Computed values

PbRu3O8 (C2/m, No. 12), -3% strain along the [001] axis, no transverse cell relaxation | MACE-MPA-0 (machine-learned potential) | strain energy: 6.978 meV atom⁻¹ | uniaxial stress (tension positive): -6.301 GPa
HfZrS4 (P4/nbm, No. 125) | LDA (remark: doubtful) | hole effective mass mh* harmonically averaged over directions: 0.235 m_0
Mg2ZnO3 (P-3m1, No. 164), +2% uniaxial strain parallel to [0001] | PBE | static dielectric constant ε0: 16.6
Cd2SSe (P3m1), +3% biaxial strain in the (11-20) plane | Stillinger-Weber (force field) | strain energy: 17.09 meV atom⁻¹ | avg. in-plane stress (+ = tension): 3.381 GPa
WMo3S8 (Imm2, No. 44), (010) biaxial strain, ε = +1% | GFN1-xTB (tight binding) (remark: doubtful: it relaxed to a cell whose proportions differ from the given one's by over 8%) | hole effective mass mh* harmonically averaged over directions: 0.900 m_0 | strain energy: 2.160 meV atom⁻¹ | avg. in-plane stress (+ = tension): 1.940 GPa
Ti2Fe4InAs (R-3m, No. 166) | MACE-MPA-0 (machine-learned potential) | average volume per atom: 13.1 Å³/atom
NbPtAl2 (I-4m2, No. 119), lattice fixed to that of NbNiAl2 | PBEsol | density of states within about 0.2 eV of the Fermi energy: 0.813 states/eV per atom | average Fermi velocity: 3.001 10⁵ m/s
SnS, sheet | HSE06 (remark: doubtful: the k-points may have missed a band edge, or a crossing of bands) | calculated band gap Eg: 1.94 eV